Simulation summary

[r2SCAN shifted to the HSE06 gap] Rb₂SF₆ (space group Fm-3m): onset of direct absorption at 10 per μm = 5.23 eV, direct absorption at 589 nm = 0.00 per μm, efficiency of an ideal solar cell 0.5 μm thick by direct absorption = 0.0 %
[r2SCAN shifted to the HSE06 gap] Cs2SiF6 (space group Fm-3m): onset of direct absorption at 10 per μm = 10.33 eV, direct absorption at 589 nm = 0.00 per μm, efficiency of an ideal solar cell 0.5 μm thick by direct absorption = 0.0 %
[r2SCAN+rVV10 shifted to the HSE06 gap] potassium thallium sulfide (K₂Tl₂S₃) (space group C2/m): onset of direct absorption at 10 per μm = 1.35 eV, efficiency of an ideal solar cell 0.5 μm thick by direct absorption = 25.5 %
[r2SCAN+rVV10 shifted to the HSE06 gap] francium lithium gadolinium bromide (Fr₂LiGdBr₆) (space group Fm-3m): onset of direct absorption at 10 per μm = 6.32 eV, direct absorption at 589 nm = 0.00 per μm, efficiency of an ideal solar cell 0.5 μm thick by direct absorption = 0.0 %
[r2SCAN+U shifted to the HSE06 gap] CaV4O6 (space group P21/m): onset of direct absorption at 10 per μm = 0.78 eV, efficiency of an ideal solar cell 0.5 μm thick by direct absorption = 12.1 %
[r2SCAN shifted to the HSE06 gap + SOC] cesium calcium lead fluoride (Cs₄CaPb₃F₁₂) (space group Im-3m): onset of direct absorption at 10 per μm = 4.62 eV, direct absorption at 589 nm = 0.00 per μm, efficiency of an ideal solar cell 0.5 μm thick by direct absorption = 0.7 %
[r2SCAN+rVV10 shifted to the HSE06 gap] Cs₂LiScAt₆ (space group Fm-3m): onset of direct absorption at 10 per μm = 3.19 eV, direct absorption at 589 nm = 0.00 per μm, efficiency of an ideal solar cell 0.5 μm thick by direct absorption = 5.5 %
[r2SCAN shifted to the HSE06 gap] strontium protactinium fluoride (SrPaF₆) (space group Fm-3m): onset of direct absorption at 10 per μm = 5.35 eV, direct absorption at 589 nm = 0.00 per μm, efficiency of an ideal solar cell 0.5 μm thick by direct absorption = 0.0 %